Crystal, System, Method, "r(Ir–F) for the newly formed bond, product [angstrom]"
"Ir(111), with a quarter layer of O in fcc hollows (2×2)", "etch step *Ir + *OH + HF(g) → *Ir-F + H2O(g) (HF turning OH into H2O; once the site has reacted with 1 HF), 1.02 nm² cell", r2SCAN+rVV10, 1.94